DFT results

Na3AgO3 (space group P42/mnm) by SevenNet-l3i5 (machine-learned potential) -> polycrystalline shear modulus in the Voigt-Reuss-Hill approximation 11.31 GPa, E_Hill 30.95 GPa, elastic stiffness coefficient c11 40.59 GPa, elastic stiffness coefficient c12 36.15 GPa, elastic stiffness coefficient c13 32.18 GPa, elastic stiffness coefficient c33 81.54 GPa
NbNaCl6, two-dimensional (2D) nanosheet, +3% biaxial strain in its plane by PBEsol -> mean in-plane stress (σxx + σyy)/2 (negative in compression) 0.303 N/m
TaVO5 (space group I4mm), on the lattice of TaNbO5 by rSCAN -> calculated Eg 0.26 eV
W2MoS3Se3 (space group Cm) by PBE+D3(BJ) -> a-axis lattice constant 12.59 Å, b lattice parameter 3.218 Å, lattice constant c 9.701 Å, ρ_calc 7.904 g/cm³, ⟨dNN⟩ 2.444 Å, lattice parameter β (conventional cell) 121.6 °
LuYSc2O6 (space group Imm2) by MACE-MPA-0 (machine-learned potential) -> lowest q = 0 optical phonon frequency ν_opt (minus sign if imaginary) -100.8 cm-1
PbFCl-type BaFCl by PBE -> calculated Eg 5.44 eV
CuCo (space group P3m1) by PBEsol -> total magnetic moment per atom 0.80 μB/atom
ordered ZrSe1.5S0.5, two-dimensional (2D) nanosheet, +1.5% biaxial strain in its plane by LDA -> E_vac − E_VBM 5.93 eV
ZrTi2C3 (space group I4/mmm) by PBEsol -> near-Fermi-level density of states (DOS, window half-width ≈ 0.2 eV) 0.142 states/eV per atom, in-plane Drude plasma frequency 2.776 eV, product of resistivity and electron mean free path, averaged over directions 32.43 10⁻¹⁶ Ω m², bulk resistivity × MFP, basal plane 33.43 10⁻¹⁶ Ω m², ρλ along the c-axis 30.59 10⁻¹⁶ Ω m²
Cu3Au-type MnPt3, spins alternating (001) planes by PBEsol -> total magnetic moment per atom 0.00 μB/atom; vs measured: MnPt3 (Cu3Au type, Pm-3m): saturation moment per atom = 1.03 μB (77 K)
LiNbWO6 (space group R3) by PBEsol (remark: doubtful: it includes the strain energy of another functional's geometry) -> formation enthalpy -2.43 eV per atom
V4Co3MgO12 (space group C2/m) by PBE+U -> formation enthalpy -2.09 eV per atom
GeSi7 (space group P-43m), -3.6% biaxial strain in the (001) plane, other dimensions held by GFN1-xTB (tight binding) (remark: without LO-TO splitting) -> highest optical phonon frequency at Γ 501 cm-1
orthorhombic NaOH, -1.5% uniaxial strain along [100], other dimensions held by PBE -> conduction-band effective mass 0.50 m₀
ordered W0.25Mo0.75S2 (space group Pmm2), +2% biaxial strain in the (010) plane, other dimensions held by PET-OMAD-S+D3(BJ) (machine-learned potential) -> ΔE vs. the undeformed cell 12.34 meV per atom, mean in-plane stress (negative in compression) 5.790 GPa
MoNa2O4 (space group Cmcm), on the lattice of Na2CrO4 by PBE -> calculated Eg 4.24 eV; vs measured: unstrained MoNa2O4 (Fd-3m): optical gap = 4.57 eV (absorption edge from [F(R)hv]^2 plot, UV-Vis diffuse reflectance)